Computed values

* amorphous InGaZnO4 (a-InGaZnO4), O atom (bonded to 1 In and 2 Ga; 3.57 Å from the defect) at an O vacancy holding two H (charge +2; as one H on metal and a hydroxyl; the missing O was bonded to 2 In and 1 Ga; nearest metals Ga at 1.8 Å, In at 2.1 Å, In at 3.0 Å, Ga at 3.7 Å and Ga at 3.7 Å): LAK on r2SCAN geometries (remark: such values missed their lab check; a learned potential made the glass; the sign means little, as η is near 1) ¹⁷O C_Q -3.28 MHz